When the band of the skeletal bend at C bonded to two C and N (mixed with the skeletal bend at CH bonded to two C and Ru; the highest in wavenumber of 3 such; one mode per cell) at the reacting site after the step aniline → NHPh* + H* (aniline dissociates at a bond to H) on clean Ru(0001) (1.0 nm² cell) is calculated with rev-vdW-DF2 (remark: such values missed their lab check in r2SCAN+rVV10; the product may have lower forms), the ω_harm is 648 cm⁻¹. We ran r2SCAN + spin-orbit coupling + Boltzmann transport with a constant relaxation time on ZrBi2 in Pnnm (r2SCAN structure, axes c < a < b) (remark: the same calculation in r2SCAN missed its lab check on Hall coefficients for a constant mean free path; without dispersion, so weakly bound layers or chains may lie too far apart; the mean Hall coefficient's sign depends on the scattering that is assumed; so anisotropic that a polycrystal's value can lie far from the mean) and found that its ordinary RH (B ∥ a, B → 0, 295 K) is -0.633 ×10⁻¹⁰ m³/C, its normal Hall coefficient at 295 K (low field along b, negative for n-type conduction) is -58.3 ×10⁻¹⁰ m³/C, its weak-field ordinary Hall constant at 295 K for a c-axis field (positive if hole-like) is -75.7 ×10⁻¹⁰ m³/C and its direction-averaged initial slope dρ_H/dB of the ordinary Hall resistivity at 295 K (negative if electron-like) is -44.9 ×10⁻¹⁰ m³/C. When the reaction SnH4(g) → SnH3* + H* (dissociative adsorption) at neighbouring atoms of two dimers in one row (bare Ge and bare Ge) on clean Si(001)-2x1 (2.36 nm² cell) is calculated with rev-vdW-DF2//r2SCAN+rVV10 (remark: not checked against measurements), the E_ads before reaction (negative = bound) is -0.49 eV. We ran HSE06 on an O vacancy decorated with NH near the interface of amorphous Al2O3 on amorphous InGaZn4O7 (0.2 Å into the amorphous Al2O3 from interface 1) (remark: one site in one model; the passivant doesn't stay bonded at the defect; this method missed its lab check) and found that its A_iso(14N) of the atom with the highest spin population, q = +1 is 22.0 MHz. We ran HSE06 ΔSCF on r2SCAN geometries on an In atom (with a share of the trapped electrons; neighbours O at 2.18, 2.19, 2.30, 2.30 and 2.32 Å; nearest metal Ga at 3.15 Å; 3.68 Å from the defect) at interstitial H (charge -1; as a hydroxyl; nearest metals Ga at 2.4 Å, In at 2.5 Å, In at 2.8 Å, In at 3.2 Å and Zn at 3.3 Å) in amorphous InGaZnO4 cooled from the melt at 3 K/ps (remark: not checked against measurements; a learned potential made the glass; it may ionize in a larger cell; metals trap two of the electrons, and in HSE06 such forms are almost never as stable as charge +1; includes a lasting rearrangement of the glass; without the cell's charged background, about 0.2 eV higher per unit of positive charge) and found that its ΔBE(In 3d) relative to the In mean in the defect-free film is -1.46 eV. We ran DD-PBE0 on HSE06 geometries on a carbon–silicon divacancy in 4H-silicon carbide (4H polytype, charge -1, spin 1/2, on the quasi-cubic site of C and the quasi-cubic site of Si, about Cs symmetry, nucleus: Si with 4 C at 1.81 to 1.91 Å, 3.67 Å from the atom with the most spin, mean of 2 alike) (remark: the isotropic part lacks core polarization) and found that its ²⁹Si isotropic hf coupling (Axx + Ayy + Azz)/3 is 5.66 MHz and its anisotropic HF interaction constant b for ²⁹Si (defined by A∥ = a + 2b) is -0.18 MHz. We ran RPBE//r2SCAN+rVV10 on an inhibitor layer of pinacolborane (bound by HBpin → BC6H12O2* + ½ H2) on clean Cu(111) (1.48 nm² cell) (remark: r2SCAN+rVV10 missed its lab check on layers' densities and losses) and found that its coverage-dependent reaction energy per added molecule (0 to 0.7 molecules per nm²) is 0.78 eV, its coverage-dependent reaction energy per added molecule (0.7 to 1.3 molecules per nm²) is 0.88 eV, its coverage-dependent reaction energy per added molecule (1.3 to 2 molecules per nm²) is 1.19 eV, its coverage-dependent reaction energy per added molecule (2 to 2.7 molecules per nm²) is 1.75 eV and its coverage-dependent reaction energy per added molecule (2.7 to 3.4 molecules per nm²) is 6.09 eV. We ran HSE06+rVV10 on r2SCAN+rVV10 geometries on a single gallium atom on free-standing graphene with a V2(555-777) defect (remark: not checked against measurements) and found that its through-plane migration barrier across the sheet from the landing site is 5.47 eV. We ran r2SCAN+rVV10 on Hf0.5Zr0.5O2:C (Pca2₁, C on 12.5% of cation sites) (stress-free, one quasi-random Hf14Zr14C4O64 cell) and found that its average Bader charge per C atom is 2.38 e, its average Bader charge per Hf atom is 2.72 e, its average Bader charge per Zr atom is 2.67 e and its average Bader charge per O atom is -1.33 e. We ran r2SCAN+rVV10 on r2SCAN geometries on amorphous SiO2 with one added Ag atom (charge -1, Fermi level at mid-gap, mean over cells' lowest sites) (remark: not checked against measurements; a learned potential made the glass) and found that its insertion energy relative to bulk Ag is 4.43 eV and its incorporation energy relative to an isolated Ag atom is 1.25 eV. When a surface Si atom (bonded to 4 Ni and Si, and to F of the adsorbate; 0.1 Å above the adsorbate-free surface's top heavy atom; one of 2 alike) beside reacted WF6 (split into F5W (on Si) and F (on Si)) on clean NiSi(010) (Pnma setting, b the shortest axis) (coverage 0.89 per nm²) is calculated with r2SCAN+rVV10 (remark: the thin slab distorts; the surface is metastable, as it has a lower form; other products may be lower), the minimum Si–Ni bond length is 2.27 angstrom, the distance from Si to its farthest bonded Ni neighbor is 2.44 angstrom, the length of the Si–Si bond is 2.49 angstrom and the interatomic distance of the Si-F bond (substrate to adsorbate) is 1.60 angstrom. When the reaction H(surface) + 1/2 F2(g) → F(surface) + 1/2 H2(g) on Si(100)-(2×1):H (one H on each dimer atom) with 1.7 H per nm² replaced by F (1.18 nm² cell) is calculated with rev-vdW-DF2//r2SCAN+rVV10 (remark: r2SCAN+rVV10 missed its lab check on metals), the mean ΔE_rxn from zero up to this coverage is -3.69 eV. When a wurtzite AlN(0001) capacitor with shorted MoSi2(110) electrodes (8 cation planes thick, tetragonal MoSi2 strained to fit the film, abrupt single-domain model) is calculated with r2SCAN+rVV10 (remark: this method missed its lab check; an electrode reconstructed; includes any change in the interface's bonding), the electron barrier change ΔΦn upon polarization switching (away from the electrode minus toward it) is 0.07 eV, the thick-film-scaled change in the interfacial barrier EC − EF on ferroelectric switching (P away from minus toward the electrode) is 0.07 eV and the effective interfacial screening length is 0.002 angstrom. When Na on Si's site in GeSi3 in P-4m2 (an ordered alloy, on the 2g site with 2 Si + 2 Ge neighbours at a mean 2.38 Å) is calculated with r2SCAN (remark: the spin is unsure), the number of unpaired electrons in the +1 charge state is 2, the number of unpaired electrons in the -2 charge state is 1, the m_loc(Na), q = +1, PAW-sphere projection is 0.03 μB and the m_loc(Na), q = -2, PAW-sphere projection is 0.01 μB. When one Na atom on a free-standing pristine WSe2 monolayer with the trigonal prismatic 1H structure is calculated with HSE06+rVV10 on r2SCAN+rVV10 geometries (remark: not checked against measurements), the through-plane migration barrier across the sheet from the landing site is 6.09 eV. We ran HSE06 ΔSCF on the mean line of the regular O atoms inside the amorphous SiO2 in a stack of amorphous Y2O3 on amorphous SiO2 (remark: one small model of the interface; includes this model's interface dipole) and found that its O 1s BE shift (reference: mean peak position inside the amorphous Y2O3 film) is 3.43 eV. When the transition state of the gas-phase oxidative addition Rh(C2H4)(acac) + NH3 → RhH(C2H4)(acac)(NH2) (singlet path; acac: acetylacetonate) is calculated with ωB97X-D3(BJ), the breaking nitrogen–hydrogen bond distance is 1.66 angstrom, the N–H Mayer BO (bond being broken) is 0.35, the r(Rh–N) for the bond being formed is 2.00 angstrom, the MBO of the forming Rh–N bond is 0.72, the r(Rh–H) for the bond being formed is 1.52 angstrom and the MBO of the forming Rh–H bond is 0.69. When an O-vacancy complex in diamond (carbon) (charge 0, spin 1, about C3v symmetry, nucleus: C with 3 C at 1.49 to 1.50 Å, with the most spin, mean of 3 alike) is calculated with r2SCAN on HSE06 geometries, the atomic spin population (Voronoi partitioning) is 0.522 electrons. When the reaction O-H* + HfCp2Cl2 → O-Hf(C5H5)Cl2* + CpH (HfCp2Cl2 = dichlorobis(cyclopentadienyl)hafnium) at a full inhibitor layer of bis(dimethylamino)dimethylsilane (bound by SiMe2(NMe2)2 + H* → SiC4H12N* + C2H7N; 1.7 per nm²), less one molecule per cell, on amorphous HfO2 with 6.7 OH per nm² (1.19 nm² cell, gas at 10 Pa) is calculated with transition-state theory on optB88-vdW//r2SCAN+rVV10 (remark: not checked against measurements; from a constrained structure, not a true saddle; one patch of a glass that a learned potential made; with estimated vibrations), the log10 of the site-normalised net rate (s⁻¹) at 150 °C, parallel reactions not considered is -15.4, the log10 of the site-normalised net rate (s⁻¹) at 250 °C, parallel reactions not considered is -10.4 and the log10 of the site-normalised net rate (s⁻¹) at 350 °C, parallel reactions not considered is -8.6. When indium in I4/mmm ((001) top surface, current along [100], single crystal with fully diffuse surfaces) is calculated with r2SCAN + a Boltzmann size-effect model (remark: not checked against measurements), the line resistivity at 295 K (5 nm CD, aspect ratio 1) is 25.5 μΩ-cm, the line resistivity at 295 K (10 nm CD, aspect ratio 1) is 17.3 μΩ-cm and the line resistivity at 295 K (20 nm CD, aspect ratio 1) is 13.4 μΩ-cm. We ran PBEsol on rescaled r2SCAN geometries on a freestanding [100]-oriented nanowire, 0.63 nm in diameter, of zirconium nitride in Fm-3m (12 atoms per repeat, as Zr6N6) (remark: this method missed its lab check on elements' work functions) and found that its Φ is 2.59 eV. When the gas-phase dissociative electron attachment e⁻ + SiH3(dmp) → SiH3 + dmp⁻ (dmp: 3-dimethylaminopropyl) is calculated with B2GP-PLYP-D3(BJ)//ωB97X-D3(BJ) (remark: not checked against measurements), the thermochemical threshold Eth(0 K) is 3.66 eV. When the reaction [C5H5N]* + MoO2Cl2 → [C5H5N]·MoO2Cl2 at a full inhibitor layer of pyridine (bound by pyridine → pyridine*; 0.9 per nm²) on amorphous Al2O3 with 7.2×10¹⁴ OH/cm² (1.11 nm² cell, gas at 10 Pa) is calculated with transition-state theory on rev-vdW-DF2//r2SCAN+rVV10 (remark: not checked against measurements; one patch of a glass that a learned potential made; the slab has a lower form; with estimated vibrations), the log10 of the site-normalised net rate (s⁻¹) at 250 °C, parallel reactions not considered is -2.8, the log10 of the site-normalised net rate (s⁻¹) at 400 °C, parallel reactions not considered is -2.1 and the log10 of the site-normalised net rate (s⁻¹) at 550 °C, parallel reactions not considered is -1.7. We ran transition-state theory on r2SCAN-D4//PBE0-D3(BJ) on the gas-phase reaction SiH3(NiPr2) + H2O → SiH3(OH) + HNiPr2 (remark: not checked against measurements; the barrier from the reactants' complex may be much higher) and found that its log10 k_eff (s⁻¹) per molecule at 100 Pa co-reactant pressure and 200 °C is -5.2, its log10 k_eff (s⁻¹) per molecule at 100 Pa co-reactant pressure and 300 °C is -4.0 and its log10 k_eff (s⁻¹) per molecule at 100 Pa co-reactant pressure and 400 °C is -3.2.